DFT results

ordered NbW0.5Mo0.5 (Fm-3m) / RPA@r²SCAN (remark: doubtful: it includes the strain energy of another functional's geometry) / formation energy -0.1 eV per atom
CdLi4As2 (R-3m) / PET-OMAD-S (machine-learned potential) / formation energy -0.6 eV per atom